Ba2TlNbO6 [Fm-3m]
functional: rev-vdW-DF2
computed band gap: 2.31 eV

In5Ru4Fe [P4/mmm, no. 123], P = 2.5 GPa
functional: r2SCAN
computed band gap: 0.00 eV

C4H10Cl2N10Zn [C2/c, no. 15], P = 8 GPa
functional: HISS
computed band gap: 6.32 eV

Al2Ga2NP3 [P3m1, no. 156], +3% uniaxial deformation along [0001], cell otherwise fixed
functional: B3PW91
computed band gap: 1.12 eV

Ag6Si [R-3m, no. 166]
functional: LDA
computed band gap: 0.00 eV

MoTa2O8 [Cmm2, no. 35]
functional: GW (G0W0 from PBE)
computed band gap: 2.51 eV

CuNi5 [P-6m2, no. 187], under biaxial strain of -0.75% in the (0001) plane
functional: LDA
computed band gap: 0.00 eV

LaN2 [Fm-3m, no. 225]
functional: HSE06
computed band gap: 0.00 eV